First-principles data

RbAgS (space group P63/mmc)
functional: PBEsol
enthalpy of formation: -0.66 eV/atom

monoclinic K2NaSc3Se6 (space group Cm)
functional: PBEsol
enthalpy of formation: -1.60 eV/atom

GaScAl2N4 (space group Cm)
functional: PET-OMAD-S (machine-learned potential)
enthalpy of formation: -1.20 eV/atom

orthorhombic Ba4SSe3 (space group Pmmm)
functional: PET-MAD-S 1.6 (machine-learned potential)
enthalpy of formation: -2.43 eV/atom

CaAl2Se3S (space group Ccc2)
functional: PBEsol
enthalpy of formation: -1.25 eV/atom

orthorhombic InGa5P6 (space group Pmm2)
functional: rev-vdW-DF2
remark: doubtful: it includes the strain energy of another functional's geometry
enthalpy of formation: -0.36 eV/atom

tetragonal NiAgSn (space group I4/mmm)
functional: r2SCAN
enthalpy of formation: 0.07 eV/atom

Ti2GaN (space group R3m)
functional: rSCAN
enthalpy of formation: -1.34 eV/atom

tetragonal Pd2CdCu3 (space group P4/mmm)
functional: PET-OMat-S (machine-learned potential)
enthalpy of formation: -0.09 eV/atom

tetragonal TaCu2Zn3 (space group P4/mmm)
functional: HSE06
remark: doubtful: it includes the strain energy of another functional's geometry
enthalpy of formation: -0.07 eV/atom

rhombohedral SbAlO3 (space group R3m)
functional: MACE-MPA-0 (machine-learned potential)
enthalpy of formation: -2.18 eV/atom

tetragonal Be2STe (space group I-42d)
functional: GAM
enthalpy of formation: -0.09 eV/atom

monoclinic Li2YScSe2S2 (space group P2/m)
functional: BLYP
enthalpy of formation: -1.82 eV/atom

rhombohedral GePb3C3Sn (space group R3m)
functional: PET-OMAD-S (machine-learned potential)
enthalpy of formation: 1.11 eV/atom

monoclinic RbKAgP (space group P21/m)
functional: r2SCAN+rVV10
enthalpy of formation: -0.42 eV/atom

cubic MgZrIrIn (space group F-43m)
functional: PET-OMat-S (machine-learned potential)
enthalpy of formation: -0.48 eV/atom